1. wurtzite MgSe (P63mc, No. 186), +2.4% biaxial strain in the (11-20) plane: LDA calculated band gap E_g 2.19 eV; vs measured: unstrained MgSe (zinc blende, F-43m): band gap = 4.05 eV (300 K)
2. SnPbSeTe (Pmn21, No. 31): HSE06 calculated band gap E_g 0.97 eV
3. Mn3FeAl4 (P4/mmm, No. 123): HSE06 (remark: doubtful: it relaxed to a cell whose proportions differ from the given one's by over 8%) calculated band gap E_g 0.00 eV
4. Mg3ZnS2Se2 (R3m, No. 160): HSEsol calculated band gap E_g 3.04 eV
5. SrLaZnIn (F-43m), on the lattice of CaLaZnIn: r²SCAN calculated band gap E_g 0.00 eV
6. BaTiN2 (P4/nmm, No. 129): r2SCAN+rVV10 calculated band gap E_g 0.97 eV
7. K2NaNbO4 (I-4, No. 82): MVS calculated band gap E_g 4.96 eV
8. Fr2PI3Br2 (Cm): PBE0 calculated band gap E_g 3.51 eV
9. FeTaSe3 (P21/m, No. 11): HSE06+D3(BJ) (remark: not the ground state) calculated band gap E_g 0.00 eV
10. CaZrH6 (Fm-3m, No. 225): r²SCAN calculated band gap E_g 2.45 eV
11. tetragonal BaMoO4, +1.5% biaxial strain in the (001) plane: HSE06 calculated band gap E_g 5.55 eV; vs measured: unstrained BaMoO4 (scheelite, I41/a): optical gap = 4.3 eV (powder, solid-state synthesis at 900 C, crystallite size 154 nm, UV-Vis absorption)
12. BaAg2GeSi (Fmm2, No. 42): HSE06 calculated band gap E_g 0.00 eV
13. MoTlOCl4 (C2, No. 5): r2SCANh calculated band gap E_g 1.55 eV
14. Pd2CuAu (P4/mmm, No. 123): HSE06 (remark: doubtful: it relaxed to a cell whose proportions differ from the given one's by over 8%) calculated band gap E_g 0.00 eV
15. Ta5Cr (C2/m, No. 12), +1% uniaxial strain along [001]: TM calculated band gap E_g 0.00 eV
16. ordered In0.6Ga0.4As (R3m, No. 160), +1.5% biaxial strain in the (0001) plane: r²SCAN (remark: doubtful: the gap is so narrow that the bands may be crossed or inverted) calculated band gap E_g 0.13 eV
17. ordered HgSe0.8Te0.2 (R3m, No. 160), -1.2% uniaxial strain along [0001]: HSE06 calculated band gap E_g 0.00 eV
18. LaCaSi4 (I-4m2, No. 119), on the lattice of SrCaSi4: r2SCAN+SOC calculated band gap E_g 0.00 eV
19. ordered CdSe0.5Te0.5 (P3m1, No. 156): HSE06 calculated band gap E_g 1.00 eV
20. cubic Cs2HfBr6, started as Fm-3m: PBEsol calculated band gap E_g 3.17 eV
21. In5GaAs6 (P3m1, No. 156): PBEsol calculated band gap E_g 0.00 eV
22. Ag2HgGeS4 (I-42m, No. 121), -3% biaxial strain in the (001) plane: mBEEF calculated band gap E_g 0.85 eV
23. Ba3SrNb2O9 (P-3m1, No. 164), +3% uniaxial strain along [11-20]: GW (G₀W₀@HSE06) calculated band gap E_g 4.86 eV
24. Ba4AsSe2F (P2/m, No. 10): r²SCAN calculated band gap E_g 0.97 eV